diffusion of Ti along the (10-11)[1-210] symmetric tilt GB in hcp Ru by RPBE (remark: the same calculation in r2SCAN missed its lab check) → activation energy for migration of the Ti–vacancy pair on Ru sites along [1-210] 1.66 eV, activation energy for migration of the Ti–vacancy pair on Ru sites along [10-1-2] 2.31 eV